First-principles data

| crystal | symmetry | theory | density [g/cm3] | energy relative to the most stable decomposition products [meV/atom] | cohesive energy [eV atom⁻¹] |
|---|---|---|---|---|---|
| tetragonal AgIn2AsTe2 | No. 119 | r²SCAN+rVV10 | 5.85 | 12 | 3.08 |